{"compound": "rock salt hafnium(III) nitride(001) slab", "system": "9.1 Å thick", "method": "rev-vdW-DF2", "N(E) within ~0.2 eV of EF [states/eV per atom]": 0.494}
{"compound": "In-Au-Bi compound InAu2Bi", "space_group": "P-6m2, No. 187", "method": "PW91", "N(E) within ~0.2 eV of EF [states/eV per atom]": 0.348, "mean magnitude of the group velocity on the Fermi surface [10⁵ m/s]": 10.31}
{"compound": "ClFLi2(110) slab", "space_group": "P4/mmm, No. 123", "system": "7.1 Å thick", "method": "DFT (r2SCAN)", "electron affinity [eV]": 0.72}
{"compound": "CaMgTe2", "space_group": "P3m1", "system": "(11-20) surface, 11.8 Å film", "method": "DFT-PBEsol", "VBM depth below vacuum [eV]": 5.32}